Computed values

| compound | case | functional | remark | result |
|---|---|---|---|---|
| thermal (plasma-free) ALD of Mo on Mo(110), MoOCl3 + Si2H6 chemistry | doses: 10 Pa for 2 s then 100 Pa for 10 s, with 5 s purges | a mean-field microkinetic model on rev-vdW-DF2 (worse than guessing on published processes) | this model missed its lab check; some by-products' volatility is assumed; by-products leave only because the model's crowding weakens their binding; self-limited growth, with solid SiO2 favoured | net growth per cycle of molybdenum at a deposition temperature of 200 °C 2.4 atoms/nm²; net growth per cycle of molybdenum at a deposition temperature of 400 °C 6.8 atoms/nm² |
| thermal ALD of MoSi2 on Si-terminated hexagonal MoSi2(10-11) from MoF5, then SiH4, then H2 | doses: 10 Pa for 2 s then 100 Pa for 10 s then 100 Pa for 10 s, with 5 s purges | a mean-field microkinetic model on RPBE//rev-vdW-DF2 (worse than guessing on published processes) | this model missed its lab check; some by-products' volatility is assumed; saturation is unsure, as dense layers rebuild the surface; self-limited growth, off the film's composition | net growth per cycle of molybdenum at a deposition temperature of 200 °C 0.23 atoms/nm²; net growth per cycle of silicon at a deposition temperature of 200 °C 0.077 atoms/nm² |
| Mo3Si thermal ALD with alternating MoOCl4 and SiH3N(CH3)2 pulses, MoOCl4 first, on Si-terminated Mo3Si(110) | doses: 10 Pa for 2 s then 100 Pa for 10 s, with 5 s purges | a mean-field microkinetic model on optB88-vdW//rev-vdW-DF2 (worse than guessing on published processes) | this model missed its lab check; some by-products' volatility is assumed; saturation is unsure, as dense layers rebuild the surface; self-limited growth, off the film's composition, with solid C favoured; the amount may depend on the film's assumed reach | net growth per cycle of molybdenum at a deposition temperature of 300 °C 0.37 atoms/nm²; net growth per cycle of silicon at a deposition temperature of 300 °C 0.73 atoms/nm² |